DFT results

| formula | system | functional | remark | ¹⁷O C_Q [MHz] |
|---|---|---|---|---|
| amorphous Ga2O3 | O atom (bonded to 3 Ga; 2.38 Å from the defect) at interstitial H (charge +1; as a hydroxyl; nearest metals Ga at 2.3 Å, Ga at 2.4 Å, Ga at 2.4 Å, Ga at 2.5 Å and Ga at 2.9 Å) | LAK on r²SCAN geometries | such values missed their lab check; a learned potential made the glass | 4.55 |
| amorphous In-Ga-Zn oxide (In:Ga:Zn = 1:3:6) | O atom (bonded to 1 In, 1 Ga and 2 Zn at 1.85 to 2.32 Å), defect-free, quenched sample 7 | LAK on r²SCAN geometries | such values missed their lab check; a learned potential made the glass; the sign means little, as η is near 1 | 2.95 |
| amorphous In-Ga-Zn-O (In:Ga:Zn = 1:4:1) | O atom (bonded to 1 In, 2 Ga and 1 Zn; to 1 In and 2 Ga without the defect; 3.83 Å from the defect) at an O vacancy holding one H (charge -1; as H on metal; the missing O was bonded to 1 In and 2 Ga; nearest metals In at 1.7 Å, Ga at 1.9 Å, Ga at 1.9 Å, Ga at 3.2 Å and Ga at 3.6 Å) | HSE06 on r²SCAN geometries | such values missed their lab check; a learned potential made the glass; metals trap two of the electrons, and in HSE06 such forms are almost never as stable as charge +1 | 4.39 |
| amorphous In-Ga-Zn-O (In:Ga:Zn = 3:1:1) | O atom (bonded to 2 In and 2 Zn; 3.52 Å from the defect) at an O vacancy (charge +2; the missing O was bonded to 2 In and 2 Zn; nearest metals Zn at 2.1 Å, In at 2.2 Å, In at 2.4 Å, Zn at 3.1 Å and In at 3.8 Å) | LAK on r²SCAN geometries | such values missed their lab check; a learned potential made the glass | 3.97 |